DFT results

Within r²SCAN, the neutral Sb vacancy in AlAs3GaIn2Sb [Pm, monoclinic] (32-atom supercell, elemental reference states) is found to have a ΔE_f of 1.96 eV. GeHfSi3Ti [C2, monoclinic] was studied in PET-OMat-S (machine-learned potential), where its E_f equals -0.45 eV per atom. Ga replacing Hg in HgMgS2 [P3m1, trigonal] (x_Ga = 11.1%) was studied in PBEsol, where its a-axis lattice constant equals 4.104 angstrom, its cell parameter along the c axis equals 6.553 angstrom, its mean dopant–neighbour distance over the 4 closest atoms equals 2.313 angstrom and its volume change per atom equals -0.440 %. Within PBE, the (001) surface of monoclinic ZrO2 [P21/c] (5.3 Å film) is found to have a mean nearest-neighbor separation of 1.997 angstrom, a slab thickness between the outermost nuclei of 4.516 angstrom and a smallest interatomic separation of 1.982 angstrom.